DFT results

Compound; Space group; Theory; Formation energy from the elements [eV/atom]
HfTa₂C₃; Immm; PET-OMat-S (machine-learned potential); -0.8
V₄SnGe₃H₄; P6̄m2; PBE; -0.1